ZrTaSn2Se8 (P2/m), two-dimensional structure, 2 layers thick by HSE12 (remark: doubtful: the cells may differ in a second way, such as a distortion that only some of them made, so their differences needn't come from the stated change) -> vacuum work function 5.5 eV
ZrPt7Ge2 (I4/mmm), (100) surface, 4.0 Å film by r²SCAN+D3(BJ) -> vacuum work function 4.9 eV
(110) TaFe surface (Pm-3m), film thickness 6.4 Å by HISS (remark: doubtful) -> vacuum work function 4.6 eV
(001) SrRhAs surface (P213), film thickness 6.5 Å by LDA -> vacuum work function 3.5 eV